{"formula": "ilmenite-type TbScO3", "case": "stress-free, space group R-3", "xc": "r2SCAN+rVV10", "remark": "not checked against measurements; the ilmenite-type cell's phonons weren't tested", "average Tb–ligand bond length [Å]": 2.279, "effective co-ordination number of terbium": 5.8, "average Sc–ligand bond length [Å]": 2.126, "effective co-ordination number of scandium": 5.9}